{"compound": "CuMn2Se4", "space_group": "C2/m", "method": "PBEsol+SOC", "remark": "doubtful: the result may owe much to the strain of another method's geometry", "magnetic moment [μ_B/atom]": 1.00}
{"compound": "FeIrMnGa", "space_group": "F-43m", "method": "DFT (PBEsol)", "magnetic moment [μ_B/atom]": 1.47}
{"compound": "Co3Pt8", "space_group": "C2/m", "method": "DFT (PBEsol)", "magnetic moment [μ_B/atom]": 0.77}
{"compound": "IrCo2", "space_group": "P-3m1", "method": "r²SCAN+rVV10", "magnetic moment [μ_B/atom]": 0.00}
{"compound": "Co3Ga", "space_group": "Fm-3m", "method": "LAK", "magnetic moment [μ_B/atom]": 1.37}
{"compound": "Ho2CN2O2", "space_group": "P-3m1", "system": "at 20 GPa", "method": "HSE06 hybrid DFT", "magnetic moment [μ_B/atom]": 1.14}
{"compound": "MnNi7", "space_group": "Fm-3m", "system": "at 4 GPa", "method": "DFT-LDA", "magnetic moment [μ_B/atom]": 0.86}
{"compound": "CrRh4", "space_group": "I4/m", "system": "-1% biaxial strain in the (001) plane", "method": "r2SCAN meta-GGA", "magnetic moment [μ_B/atom]": 0.35}